Computed values

vdW-DF-cx gives monoclinic IrNa2O4(001) (C2/m) (thickness t = 5.2 Å) an average DOS within approximately ±0.2 eV of the Fermi level of 0.652 states/eV per atom, a near-EF spin polarization of 95.76 % and a largest single-site spin moment (m_max) of 0.440 μB.